Calculated properties

Crystal, System, Method, Remark, Initial-state chemical shift of the O 1s binding energy from its mean in the defect-free film [eV], Initial-state ΔBE(O 1s) vs. the same atom without the defect [eV]
amorphous InGaZnO4, "O atom (bonded to 1 In, 1 Ga and 2 Zn; to 1 Ga and 3 Zn without the defect; 2.50 Å from the defect) at an O vacancy holding one H (charge -1; as H on metal; the missing O was bonded to 2 In and 2 Zn; nearest metals Zn at 1.8 Å, Zn at 2.0 Å, In at 2.1 Å, In at 2.6 Å and Zn at 3.8 Å)", r2SCAN, "not checked against measurements; a learned potential made the glass; it may ionize in a larger cell; metals trap two of the electrons, and in HSE06 such forms are almost never as stable as charge +1; without the cell's charged background, about 0.2 eV higher per unit of positive charge; with the core hole its sign may differ", -0.14, 0.03
amorphous In-Ga-Zn-O (In:Ga:Zn = 3:1:1), "O atom (bonded to 4 In; 3.44 Å from the defect) at interstitial H (charge +1; as a hydroxyl; nearest metals In at 2.3 Å, In at 2.6 Å, In at 2.7 Å, In at 2.9 Å and In at 3.3 Å)", r2SCAN, "not checked against measurements; a learned potential made the glass; includes a lasting rearrangement of the glass; without the cell's charged background, about 0.2 eV higher per unit of positive charge; with the core hole its sign may differ", -0.17, -0.20
amorphous oxide of In and Zn in the atomic ratio 2:1, "O atom (bonded to 3 In and 1 Zn; 3.07 Å from the defect) at interstitial H (charge -1; as a hydroxyl; nearest metals Zn at 2.4 Å, In at 2.8 Å, In at 2.9 Å, In at 3.0 Å and In at 3.1 Å)", r2SCAN, "not checked against measurements; a learned potential made the glass; metals trap two of the electrons, and in HSE06 such forms are almost never as stable as charge +1; without the cell's charged background, about 0.2 eV higher per unit of positive charge; with the core hole its sign may differ", -0.09, 0.14
amorphous oxide of In and Ga in the atomic ratio 2:1, "O atom (bonded to 1 In and 2 Ga; 3.67 Å from the defect) at an O vacancy (charge 0; the missing O was bonded to 1 In and 2 Ga; nearest metals In at 1.5 Å, Ga at 1.9 Å, In at 3.2 Å, Ga at 3.2 Å and Ga at 3.4 Å)", r2SCAN, not checked against measurements; a learned potential made the glass; includes a lasting rearrangement of the glass; with the core hole its sign may differ, -0.10, -0.36
amorphous In-Ga-Zn oxide (In:Ga:Zn = 3:2:1), "O atom (bonded to 3 In and 1 Zn; 2.50 Å from the defect) at an O vacancy holding one H (charge +1; as H on metal; the missing O was bonded to 4 In; nearest metals In at 2.0 Å, In at 2.2 Å, In at 2.2 Å, In at 2.3 Å and Ga at 3.3 Å)", r2SCAN, "not checked against measurements; a learned potential made the glass; without the cell's charged background, about 0.2 eV higher per unit of positive charge; with the core hole its sign may differ", 0.26, 0.46
amorphous In-Ga-Zn-O (In:Ga:Zn = 2:3:1), "O atom (bonded to 2 Ga and 1 Zn; 3.08 Å from the defect) at interstitial H (charge -1; as H on metal; nearest metals In at 1.7 Å, Zn at 2.7 Å, Zn at 2.9 Å, Ga at 3.3 Å and Ga at 3.8 Å)", r2SCAN, "not checked against measurements; a learned potential made the glass; usually not the lowest form at this charge; includes a lasting rearrangement of the glass; without the cell's charged background, about 0.2 eV higher per unit of positive charge; with the core hole its sign may differ", 0.46, -0.07
amorphous oxide of Ga and Zn in the atomic ratio 5:1, "O atom (bonded to 3 Ga; 3.20 Å from the defect) at interstitial H (charge +1; as a hydroxyl; nearest metals Ga at 2.5 Å, Ga at 2.6 Å, Ga at 2.6 Å, Ga at 2.7 Å and Ga at 3.3 Å)", r2SCAN, "not checked against measurements; a learned potential made the glass; includes a lasting rearrangement of the glass; without the cell's charged background, about 0.2 eV higher per unit of positive charge; with the core hole its sign may differ", -0.11, 0.00
amorphous In-Ga-Zn oxide (In:Ga:Zn = 1:1:2), "O atom (bonded to 2 Ga and 1 Zn; 2.88 Å from the defect) at an O vacancy holding one H (charge +1; as H on metal; the missing O was bonded to 2 Ga and 1 Zn; nearest metals Ga at 1.8 Å, Zn at 2.2 Å, Ga at 2.9 Å, Zn at 3.1 Å and Zn at 3.2 Å)", r2SCAN, "not checked against measurements; a learned potential made the glass; includes a lasting rearrangement of the glass; without the cell's charged background, about 0.2 eV higher per unit of positive charge; with the core hole its sign may differ", 0.23, 0.40
amorphous In-Ga-Zn oxide (In:Ga:Zn = 1:4:1), "O atom (bonded to 3 Ga; 3.67 Å from the defect) at an O vacancy holding one H (charge +1; as H on metal; the missing O was bonded to 1 In, 1 Ga and 2 Zn; nearest metals Zn at 1.9 Å, Zn at 1.9 Å, In at 2.2 Å, Ga at 2.5 Å and Ga at 3.6 Å)", r2SCAN, "not checked against measurements; a learned potential made the glass; without the cell's charged background, about 0.2 eV higher per unit of positive charge; with the core hole its sign may differ", 0.39, 0.05
amorphous In-Ga-Zn-O (In:Ga:Zn = 1:2:1), "O atom (bonded to 1 In, 1 Ga and 1 Zn; 2.90 Å from the defect) at interstitial H (charge -1; as H on metal; nearest metals Ga at 1.6 Å, Zn at 2.6 Å, Ga at 2.8 Å, Zn at 2.9 Å and In at 3.0 Å)", r2SCAN, "not checked against measurements; a learned potential made the glass; usually not the lowest form at this charge; includes a lasting rearrangement of the glass; without the cell's charged background, about 0.2 eV higher per unit of positive charge; with the core hole its sign may differ", -0.01, -0.12
amorphous In-Ga oxide (In:Ga = 1:1), "O atom (bonded to 1 In and 2 Ga; 3.65 Å from the defect) at an O vacancy with one H 2.1 Å away (charge -1; as H on metal; the missing O was bonded to 1 In and 2 Ga; the metals nearest to the vacant site are Ga at 1.4 Å, In at 1.7 Å, Ga at 2.5 Å, Ga at 3.4 Å and Ga at 3.4 Å)", r2SCAN, "not checked against measurements; a learned potential made the glass; the structure isn't a minimum in HSE06; metals trap two of the electrons, and in HSE06 such forms are almost never as stable as charge +1; without the cell's charged background, about 0.2 eV higher per unit of positive charge; with the core hole its sign may differ", 0.34, -0.14
amorphous In-Ga-Zn-O (In:Ga:Zn = 5:1:3), "O atom (neighbours Zn at 1.91 Å (which has 4 O), Zn at 1.97 Å (4 O), In at 2.20 Å (4 O), In at 2.33 Å (4 O); 2.63 Å from the defect) at an O vacancy with one H 2.5 Å away (charge -1; as H on metal; the missing O was bonded to 3 In and 1 Zn; the metals nearest to the vacant site are In at 1.6 Å, In at 1.8 Å, Zn at 2.7 Å, In at 2.7 Å and In at 3.3 Å)", r2SCAN, "not checked against measurements; a learned potential made the glass; metals trap two of the electrons, and in HSE06 such forms are almost never as stable as charge +1; without the cell's charged background, about 0.2 eV higher per unit of positive charge; with the core hole its sign may differ", -0.34, -0.56
amorphous In-Ga-Zn-O (In:Ga:Zn = 2:1:2), "O atom (neighbours Ga at 1.84 Å (which has 4 O), Zn at 2.00 Å (4 O), Zn at 2.07 Å (3 O), Zn at 2.28 Å (4 O); 2.63 Å from the defect) at interstitial H (charge -1; as H on metal; nearest metals Zn at 1.7 Å, Zn at 1.7 Å, In at 3.2 Å, In at 3.2 Å and Zn at 3.5 Å)", r2SCAN, "not checked against measurements; a learned potential made the glass; usually not the lowest form at this charge; without the cell's charged background, about 0.2 eV higher per unit of positive charge; with the core hole its sign may differ", -0.41, -0.46
am-Ga2O3, "O atom (bonded to 3 Ga; 3.81 Å from the defect) at interstitial H (charge -1; as a hydroxyl; nearest metals Ga at 2.5 Å, Ga at 2.5 Å, Ga at 2.7 Å, Ga at 2.9 Å and Ga at 3.1 Å)", r2SCAN, "not checked against measurements; a learned potential made the glass; metals trap two of the electrons; without the cell's charged background, about 0.2 eV higher per unit of positive charge; with the core hole its sign may differ", -0.05, -0.30
amorphous oxide of Ga and Zn in the atomic ratio 2:1, "O atom (bonded to 2 Ga and 2 Zn; 3.88 Å from the defect) at interstitial H (charge -1; as a hydroxyl; nearest metals Ga at 2.4 Å, Zn at 2.5 Å, Zn at 2.7 Å, Ga at 3.2 Å and Ga at 3.2 Å)", r2SCAN, "not checked against measurements; a learned potential made the glass; metals trap two of the electrons; without the cell's charged background, about 0.2 eV higher per unit of positive charge; with the core hole its sign may differ", -0.26, -0.12
amorphous In-Ga-Zn-O (In:Ga:Zn = 1:3:6), "O atom (bonded to 1 In, 1 Ga and 1 Zn; 2.93 Å from the defect) at an O vacancy (charge 0; the missing O was bonded to 2 Ga and 1 Zn; nearest metals Ga at 1.5 Å, Ga at 1.6 Å, Zn at 2.4 Å, Ga at 3.3 Å and Zn at 3.5 Å)", r2SCAN, not checked against measurements; a learned potential made the glass; with the core hole its sign may differ, -0.24, -0.04